Sc7CrHf16N16 in Fmmm by DFT (r2SCAN) → site magnetic moment (max.) 2.56 μ_B, magnetization 0.00 T, magnitude of the spin polarisation of the Fermi-level density of states 0.00 %, magnetic energy difference ΔE = E_other − E_FM (lowest-energy other order) -27 meV per magnetic atom